Simulation summary

Task: estimate the r2SCAN+D3(BJ) result for Rh substituting for Hf in 1T-HfS2 (P-3m1) (1 in 9).
Answer: lattice constant a 3.598 Å, lattice constant c 5.765 Å, mean distance from the doped site to its 6 nearest neighbours 2.440 Å and change in volume per atom -3.662 %